[r2SCAN+rVV10] amorphous SiO2 with 4.1 OH per nm², reaction [C2H3O2]* + Mo(NtBu)2(NMe2)2 → NMe2* + [C2H3O2]Mo(NtBu)2(NMe2) (Mo(NtBu)2(NMe2)2 = bis(tert-butylimido)bis(dimethylamido)molybdenum) at a full inhibitor layer of acetic acid (bound by AcOH + OH* → C2H3O2* + H2O; 3.4 per nm²), less one molecule per cell,, 1.45 nm² cell (remark: an unconfirmed saddle; one patch of a glass that a learned potential made; the slab has a lower form): interatomic distance between the reacting molybdenum and oxygen atoms at the transition state = 3.22 Å, interatomic distance between the reacting nitrogen and silicon atoms at the transition state = 1.83 Å, interatomic distance between the reacting molybdenum and nitrogen atoms at the transition state = 2.43 Å, interatomic distance between the reacting oxygen and silicon atoms at the transition state = 2.24 Å
[r2SCAN+rVV10] a-Si₃N₄ slab terminated by NH₂ (4.3 nm⁻²) and NH (4.3 nm⁻²), reaction [C2H3O2]* + Mo(MeCp)(CO)2(NO) → [C2H3O2]Mo(MeCp)(CO)(NO)* + CO (Mo(MeCp)(CO)2(NO) = dicarbonyl(methylcyclopentadienyl)(nitrosyl)molybdenum) at a full inhibitor layer of acetic acid (bound by AcOH + NH2* → C2H3O2* + NH3; 4.3 per nm²), simulation cell cross-section 1.16 nm² (remark: an unconfirmed saddle; one patch of a glass that a learned potential made; the slab has a lower form): interatomic distance between the reacting molybdenum and oxygen atoms at the transition state = 2.45 Å, interatomic distance between the reacting molybdenum and carbon atoms at the transition state = 2.53 Å
[r2SCAN+rVV10] a-Al₂O₃ with an OH site density of 7.2 sites/nm², reaction MoCl5 → MoCl4* + Cl* at a full inhibitor layer of methanesulfonic acid (bound by MeSO3H + OH* → CH3SO3* + H2O; 3.6 per nm²), less one molecule per cell,, simulation cell cross-section 1.11 nm² (remark: an unconfirmed saddle; one patch of a glass that a learned potential made; the slab has a lower form): interatomic distance between the reacting molybdenum and oxygen atoms at the transition state = 1.97 Å, interatomic distance between the reacting chlorine and aluminum atoms at the transition state = 2.54 Å, interatomic distance between the reacting molybdenum and chlorine atoms at the transition state = 2.54 Å, interatomic distance between the reacting oxygen and aluminum atoms at the transition state = 1.88 Å